Compound  Space group  Method  Result
LuSBr  Pmmn, no. 59  r2SCAN+rVV10  mean on site force constant (Lu) 148 N/m; mean on site force constant (S) 127 N/m; mean on site force constant (Br) 68 N/m
La(CN2)F  P21/m  DFT-r2SCAN  mean on site force constant (La) 174 N/m; mean on site force constant (C) 871 N/m; mean on site force constant (N) 484 N/m; mean on site force constant (F) 95 N/m
ordered Ga0.5Al1.5O3  R-3, no. 148  DFT-r2SCAN  mean on site force constant (Ga) 326 N/m; mean on site force constant (Al) 328 N/m; mean on site force constant (O) 288 N/m
SrRuF6  C2  DFT-r2SCAN  mean on site force constant (Sr) 111 N/m; mean on site force constant (Ru) 718 N/m; mean on site force constant (F) 133 N/m
NaCeSe2  R-3m  r2SCAN+rVV10  mean on site force constant (Na) 27 N/m; mean on site force constant (Ce) 122 N/m; mean on site force constant (Se) 78 N/m
K4IrO4  C2/m, no. 12  DFT-r2SCAN  mean on site force constant (K) 48 N/m; mean on site force constant (Ir) 512 N/m; mean on site force constant (O) 167 N/m
CdI2-type cobalt bromide  -  r2SCAN+U+rVV10  mean on site force constant (Co) 89 N/m; mean on site force constant (Br) 77 N/m
Ca2(O2)Br3  C2/m, no. 12  r2SCAN+rVV10  mean on site force constant (Ca) 90 N/m; mean on site force constant (O) 261 N/m; mean on site force constant (Br) 53 N/m
HgIBr  Cmc21  r2SCAN+rVV10  mean on site force constant (Hg) 99 N/m; mean on site force constant (I) 66 N/m; mean on site force constant (Br) 60 N/m
CsFeS2  Immm  r2SCAN+rVV10  mean on site force constant (Cs) 27 N/m; mean on site force constant (Fe) 206 N/m; mean on site force constant (S) 120 N/m
Ag2PdP2O7  C2/c, no. 15  DFT-r2SCAN  mean on site force constant (Ag) 64 N/m; mean on site force constant (Pd) 336 N/m; mean on site force constant (P) 954 N/m; mean on site force constant (O) 350 N/m
HP2-silicon disulfide  -  DFT-r2SCAN  mean on site force constant (Si) 309 N/m; mean on site force constant (S) 180 N/m
BaSiAs2  I-42d  r2SCAN+rVV10  mean on site force constant (Ba) 61 N/m; mean on site force constant (Si) 186 N/m; mean on site force constant (As) 132 N/m
ordered Hg0.5Cd0.5Se  P-4m2, no. 115  r2SCAN+rVV10  mean on site force constant (Hg) 67 N/m; mean on site force constant (Cd) 87 N/m; mean on site force constant (Se) 113 N/m
orthorhombic cesium perrhenate  -  DFT-r2SCAN  mean on site force constant (Cs) 30 N/m; mean on site force constant (Re) 1276 N/m; mean on site force constant (O) 303 N/m
Sc3In3ZrSe8  R-3m, no. 166  r2SCAN+rVV10  mean on site force constant (Sc) 111 N/m; mean on site force constant (In) 23 N/m; mean on site force constant (Zr) 140 N/m; mean on site force constant (Se) 92 N/m
AgCuCdSnSe4  I-4, no. 82  r2SCAN+rVV10  mean on site force constant (Ag) 56 N/m; mean on site force constant (Cu) 60 N/m; mean on site force constant (Cd) 88 N/m; mean on site force constant (Sn) 170 N/m; mean on site force constant (Se) 121 N/m
Bi4VTe7  P-3m1  r2SCAN+rVV10  mean on site force constant (Bi) 75 N/m; mean on site force constant (V) 81 N/m; mean on site force constant (Te) 72 N/m
digallium pentatelluride  C2/m, no. 12  r2SCAN+rVV10  mean on site force constant (Ga) 120 N/m; mean on site force constant (Te) 90 N/m
hexagonal YPO4  P6222  DFT-r2SCAN  mean on site force constant (Y) 203 N/m; mean on site force constant (P) 1056 N/m; mean on site force constant (O) 348 N/m
K2B2S7  C2/c  DFT-r2SCAN  mean on site force constant (K) 25 N/m; mean on site force constant (B) 267 N/m; mean on site force constant (S) 184 N/m
Cs2PtO2  I4/mmm, no. 139  r2SCAN+rVV10  mean on site force constant (Cs) 36 N/m; mean on site force constant (Pt) 351 N/m; mean on site force constant (O) 188 N/m
MgGa2Te4  P-42m  r2SCAN+rVV10  mean on site force constant (Mg) 89 N/m; mean on site force constant (Ga) 119 N/m; mean on site force constant (Te) 104 N/m
Mg2(BO3)F  Pnma, no. 62  DFT-r2SCAN  mean on site force constant (Mg) 177 N/m; mean on site force constant (B) 646 N/m; mean on site force constant (O) 347 N/m; mean on site force constant (F) 117 N/m
Zr3Ta2C5  R-3m, no. 166  DFT-r2SCAN  mean on site force constant (Zr) 277 N/m; mean on site force constant (Ta) 230 N/m; mean on site force constant (C) 225 N/m
Na4OBr2  I4/mmm, no. 139  DFT-r2SCAN  mean on site force constant (Na) 49 N/m; mean on site force constant (O) 121 N/m; mean on site force constant (Br) 30 N/m
AgBi2S3Cl  P2_1/m, no. 11  DFT-r2SCAN  mean on site force constant (Ag) 23 N/m; mean on site force constant (Bi) 98 N/m; mean on site force constant (S) 87 N/m; mean on site force constant (Cl) 38 N/m
Ni5Ir  P-62m  DFT-r2SCAN  mean on site force constant (Ni) 145 N/m; mean on site force constant (Ir) 245 N/m
K2PrBr5  Pnma, no. 62  r2SCAN+rVV10  mean on site force constant (K) 27 N/m; mean on site force constant (Pr) 128 N/m; mean on site force constant (Br) 51 N/m
alpha-dysprosium(III) sulfide  -  DFT-r2SCAN  mean on site force constant (Dy) 130 N/m; mean on site force constant (S) 115 N/m
Ag3F4  P6_3/m, no. 176  DFT-r2SCAN  mean on site force constant (Ag) 97 N/m; mean on site force constant (F) 49 N/m
Cs2NaYSb2  Ibam, no. 72  r2SCAN+rVV10  mean on site force constant (Cs) 20 N/m; mean on site force constant (Na) 28 N/m; mean on site force constant (Y) 115 N/m; mean on site force constant (Sb) 70 N/m